| formula | space group | system | theory | result |
|---|---|---|---|---|
| monoclinic AlBP2 | C2/m | phosphorus-site sulfur (S_P) (next to 1 Al, 2 B and 1 P), 1 in every 24 substituted | rVV10 | electronic DOS in a window of about ±0.4 eV centered on the Fermi energy 0.092 states/eV per atom |
| TiZr3SSe7 | P3m1 | neutral Zr vacancy (site 2 of 3), 36-atom cell | PBE+D3(BJ) | electronic DOS in a window of about ±0.4 eV centered on the Fermi energy 0.437 states/eV per atom |
| trigonal TiSnSe (titanium tin selenide) | P3m1 | - | r2SCAN+rVV10 | electronic DOS in a window of about ±0.4 eV centered on the Fermi energy 0.631 states/eV per atom |
| TiCuAl4 | P4/nmm | V substituting for Ti, 1 in 4 | DFT-PBE | electronic DOS in a window of about ±0.4 eV centered on the Fermi energy 0.667 states/eV per atom; M_tot per cell 0.003 μB; highest spin magnetic moment among all atomic sites 0.005 μB |
| tetragonal BaCaNb2O6 (barium calcium niobium oxide) | P4/mmm | - | optB86b-vdW | electronic DOS in a window of about ±0.4 eV centered on the Fermi energy 0.247 states/eV per atom |
| MgAu2Al | P63/mmc | - | DFT (r2SCAN) | electronic DOS in a window of about ±0.4 eV centered on the Fermi energy 0.211 states/eV per atom |
| rhombohedral ZrTiN2 (zirconium titanium nitride) | R-3m | - | DFT (r2SCAN) | electronic DOS in a window of about ±0.4 eV centered on the Fermi energy 0.386 states/eV per atom |
| CuCr2S4 | I41/amd | Pt substituting for Cr, 1 in 8 | DFT-PBEsol | electronic DOS in a window of about ±0.4 eV centered on the Fermi energy 0.351 states/eV per atom; spin polarization P close to the Fermi level 76.82 %; M_tot per cell 18.06 μB; highest spin magnetic moment among all atomic sites 2.450 μB |
| hexagonal Ti4TeS3 | P-6m2 | titanium-site tungsten (W_Ti) (3-fold site), 6.25% W doping | DFT (r2SCAN) | electronic DOS in a window of about ±0.4 eV centered on the Fermi energy 0.697 states/eV per atom |
| α-SnO | P4/nmm | tin-site antimony (Sb_Sn), 1 in every 16 substituted | DFT (LDA) | electronic DOS in a window of about ±0.4 eV centered on the Fermi energy 0.068 states/eV per atom |
| monoclinic Ti2GeSi3 | C2 | silicon-site arsenic (As_Si) (next to 5 Si and 5 Ti), 5.56% As doping | DFT (LDA) | electronic DOS in a window of about ±0.4 eV centered on the Fermi energy 0.348 states/eV per atom |
| orthorhombic TaNbCN | Pmm2 | nitrogen-site oxygen (O_N), 25% O doping | TPSS | electronic DOS in a window of about ±0.4 eV centered on the Fermi energy 0.447 states/eV per atom |